Calculated properties

diamond cubic Si (Fd-3m), C on Si's site next to interstitial N, charge 0, C1 symmetry, atom: the defect's C, with 4 Si as neighbours by r2SCAN => Einstein wavenumber ν̃_E in the stiffest direction with the remaining atoms held fixed 624 cm^-1, Einstein wavenumber along the intermediate principal axis (all other atoms fixed) 561 cm^-1, Einstein wavenumber along the softest principal axis (all other atoms fixed) 540 cm^-1
α-quartz SiO$_2$, B$_{\mathrm{Si}}$-C$_{\mathrm{O}}$ complex, charge 0, C1 symmetry, atom: the defect's B, with 2 O and 1 C as neighbours by r2SCAN => Einstein wavenumber ν̃_E in the stiffest direction with the remaining atoms held fixed 1119 cm^-1, Einstein wavenumber along the intermediate principal axis (all other atoms fixed) 1073 cm^-1, Einstein wavenumber along the softest principal axis (all other atoms fixed) 619 cm^-1
4H-SiC, B$_{\mathrm{C}}$-O$_{\mathrm{i}}$ complex, 4H polytype, charge +1, Cs symmetry, atom: the defect's O, with 1 B and 2 Si as neighbours by r2SCAN => Einstein wavenumber ν̃_E in the stiffest direction with the remaining atoms held fixed 834 cm^-1, Einstein wavenumber along the intermediate principal axis (all other atoms fixed) 629 cm^-1, Einstein wavenumber along the softest principal axis (all other atoms fixed) 305 cm^-1